According to DD-RSH-CAM, ordered InP0.75As0.125Sb0.125 (Amm2) has a calculated widest gap near the Fermi level of 0.646 eV and a calculated gap between filled and empty levels of 0.646 eV.
At the DFT-r2SCAN level, substitutional Mg on the Zn site (11-fold site) in LaPt4Zn6 (P-6m2) (1-in-18 replacement) shows a density of states within about 0.4 eV of the Fermi level of 0.343 states/eV per atom.